{"formula": "tetragonal P42/nmc ZrO2 with Ti substituting 6.25% of the cations", "case": "clamped to the polar phase's (111) plane at -1% biaxial strain, in its own lowest orientation, one quasi-random Zr30Ti2O64 cell", "xc": "r²SCAN+rVV10", "average Born effective charge of Ti [e]": 5.15, "average Born effective charge of Zr [e]": 5.45, "average Born effective charge of O [e]": -2.71}
{"formula": "Ti-substituted HfO2 (monoclinic, P21/c) with a Ti cation fraction of 12.5%", "case": "clamped to the polar phase's (001) plane at +2% biaxial strain, in its own lowest orientation, one quasi-random Hf28Ti4O64 cell", "xc": "r²SCAN+rVV10", "average Born effective charge of Ti [e]": 5.12, "average Born effective charge of Hf [e]": 5.19, "average Born effective charge of O [e]": -2.59}